- orthorhombic TiNbNi(010) surface [No. 46], 12.1 Å thin film: PET-OMat-S (machine-learned potential) E_surf 2.09 J/m^2
- trigonal ordered Mg0.25Cd0.5Zn0.25Se(11-20) surface [No. 156], 10.5 Å thin film: HSE06 E_surf 0.30 J/m^2
- orthorhombic TiSnS4(110) surface [No. 74], 10.0 Å thin film: PBEsol E_surf 0.33 J/m^2
- monoclinic V4Cr3(010) surface [No. 8], 4.3 Å thin film: MS-PBEl (remark: doubtful: it includes the strain energy of another functional's geometry) E_surf 3.25 J/m^2
- hexagonal TaNiCu(11-20) surface [No. 187], 4.1 Å thin film: r2SCAN E_surf 2.33 J/m^2
- WNi2 [P6/mmm], (10-10) surface, 14.0 Å film: MACE-MPA-0 (machine-learned potential) E_surf 2.76 J/m^2
- monoclinic Cs2CaCd2S4(010) surface [No. 12], 4.2 Å thin film: HSE06 E_surf 0.43 J/m^2
- monoclinic FeCo4Ni8(100) surface [No. 12], 11.6 Å thin film: BEEF-vdW (remark: doubtful: it includes the strain energy of another functional's geometry) E_surf 2.47 J/m^2
- monoclinic Ag4Zn2Ga5(110) surface [No. 12], 8.7 Å thin film: MACE-MPA-0 (machine-learned potential) E_surf 0.60 J/m^2
- tetragonal Co2PtNi(100) surface [No. 139], 3.6 Å thin film: r²SCAN+rVV10 (remark: doubtful: it includes the strain energy of another functional's geometry) E_surf 2.58 J/m^2
- tetragonal LaPtAuAl2(100) surface [No. 129], 4.4 Å thin film: PET-OMAD-S (machine-learned potential) E_surf 1.10 J/m^2
- hexagonal MgYAl(10-10) surface [No. 194], 13.1 Å thin film: HSEsol (remark: doubtful: it includes the strain energy of another functional's geometry) E_surf 1.62 J/m^2
- Hf3N4 [C2/m], (001) surface, 5.4 Å film: HSE06 E_surf 1.48 J/m^2
- orthorhombic YbNiC2(010) surface [No. 38], 4.5 Å thin film: r2SCAN E_surf 2.06 J/m^2
- hexagonal MgRh2(10-10) surface [No. 194], 13.2 Å thin film: HSE12 (remark: doubtful: it includes the strain energy of another functional's geometry) E_surf 1.64 J/m^2
- monoclinic ordered In0.25Ga0.25Al0.5N(010) surface [No. 12], 4.5 Å thin film: r2SCAN E_surf 2.63 J/m^2
- rhombohedral BaAgZn2(11-20) surface [No. 160], 6.7 Å thin film: HSE06 (remark: doubtful: it includes the strain energy of another functional's geometry) E_surf 0.59 J/m^2
- tetragonal barium chromate(110) surface [No. 141], 11.1 Å thin film: PBEsol E_surf 0.34 J/m^2
- monoclinic CuInGa3(010) surface [No. 11], 5.8 Å thin film: r2SCAN E_surf 0.66 J/m^2
- tetragonal Sc4AsS3(100) surface [No. 139], 5.2 Å thin film: WC (remark: doubtful: it includes the strain energy of another functional's geometry) E_surf 0.71 J/m^2
- rhombohedral BaAu3Si(11-20) surface [No. 160], 13.5 Å thin film: HSE03 (remark: doubtful: it includes the strain energy of another functional's geometry) E_surf 0.70 J/m^2
- tetragonal Nb4Ru5Zn(110) surface [No. 123], 8.9 Å thin film: r2SCAN E_surf 2.07 J/m^2
- ZrCoSi [Pnma], (001) surface, 10.6 Å film: LDA (remark: doubtful: it includes the strain energy of another functional's geometry) E_surf 2.86 J/m^2
- orthorhombic PbCd3Se2Te2(010) surface [No. 38], 15.1 Å thin film: r2SCAN E_surf 0.17 J/m^2
- orthorhombic Mg6Ga5Al(001) surface [No. 71], 19.2 Å thin film: r²SCAN+D3(BJ)+SOC (remark: doubtful: it includes the strain energy of another functional's geometry) E_surf 0.93 J/m^2
- Ba2HgSbBi [Cmc21], (100) surface, 7.4 Å film: SG4 (remark: doubtful: it includes the strain energy of another functional's geometry) E_surf 0.59 J/m^2
- Cu2SiS3 [Fdd2], (010) surface, 16.5 Å film: r2SCAN E_surf 0.47 J/m^2
- tetragonal TaNb4CN4(110) surface [No. 107], 4.4 Å thin film: HSE06 (remark: doubtful: it includes the strain energy of another functional's geometry) E_surf 1.34 J/m^2
- hexagonal Ag3In(0001) surface [No. 194], 9.5 Å thin film: SCAN+rVV10 (remark: doubtful: it includes the strain energy of another functional's geometry) E_surf 0.97 J/m^2
- Ti5Si [Cmmm], (100) surface, 3.9 Å film: r2SCAN E_surf 1.77 J/m^2
- rhombohedral ScPt4Al3(11-20) surface [No. 166], 4.3 Å thin film: HSE12s (remark: doubtful: it includes the strain energy of another functional's geometry) E_surf 1.56 J/m^2
- half-Heusler TaIrGe(110) surface, 12.6 Å thin film: WC (remark: doubtful: it includes the strain energy of another functional's geometry) E_surf 2.60 J/m^2